Computed values

formula	symmetry	case	functional	remark	work function φ [eV]
YbAu2Si2	-	(100)-oriented slab, about 11 Å thick, with Pt for the outermost Au	DFT (PBEsol)	-	4.27
YScRuAg(110) surface	P4mm	7.0 Å film	TASK	-	3.24
Fe3AlGe	-	(10-11)-oriented slab, about 8 Å thick (on the ordered crystal's own axes)	hybrid DFT (HSE06)	doubtful	4.33
MgScAu2(10-10) surface	P63/mmc	11.8 Å film	hybrid DFT (HSE06)	-	3.88
Y2PdGa(110) surface	P4/mmm	7.4 Å film	HISS	-	3.38
Ba2Rh2Zn(11-20) surface	R-3m	6.7 Å film	GAM	-	2.67
Ta3Nb4	I4/mmm	(110) surface, 9.3 Å film	hybrid DFT (HSE06)	-	4.84
CoPt4Pd(110) surface	P4/mmm	3.8 Å film	DFT (r2SCAN)	-	5.47
HfNb2Si2	-	(100)-oriented slab, about 10 Å thick (on the ordered crystal's own axes), with Zr for the outermost Nb	vdW-DF-cx	-	3.32
V5Cr3	-	(110) film, about 8 Å thick, with Fe for the outermost Cr	DFT (r2SCAN)	-	4.55
YAsO	Imm2	(100) surface, 7.8 Å film	DFT (r2SCAN)	-	3.26
TiCu2(10-10) surface	P6/mmm	10.9 Å film	hybrid DFT (HSE06)	-	4.74
Nb2VC2(001) surface	C2/m	5.5 Å film	optB88-vdW	-	3.42
Hf2Ta3VC6(100) surface	C2/m	14.1 Å film	HSE12s	-	3.38
NpSi	Cmcm	(001) surface, 13.6 Å film	DFT (r2SCAN)	-	4.11
YPd2Au8	-	(100)-oriented slab, about 7 Å thick (on the ordered crystal's own axes)	MVS	-	4.53
Co5NiGa6	-	(010) film, about 12 Å thick ({110} on the underlying cubic axes), with Ru for the outermost Co	DFT (PBEsol)	-	4.87
Ca3Mg3In2Ga	-	(10-10)-oriented slab, about 14 Å thick (on the ordered crystal's own axes), with Sr for the outermost Ca	HISS	-	2.96
Ta2S	P4/nmm	free-standing 2D crystal, 2 layers	rVV10	-	4.02
HfNiAl(10-10) surface	P-62m	11.8 Å film	DFT (PBEsol)	-	3.98
Ba2SnBi2(100) surface	P4/mbm	8.4 Å film	hybrid DFT (HSE06)	-	2.57
YMnVSi2(100) surface	I-4m2	7.6 Å film	DFT (r2SCAN)	doubtful	4.06
Mg4TiPt5	P4/mmm	(110) surface, 4.1 Å film	r²SCAN+SOC	-	4.13
Mn3Pt	Pm-3m	(111) surface, 6.2 Å film	DFT (r2SCAN)	doubtful	4.67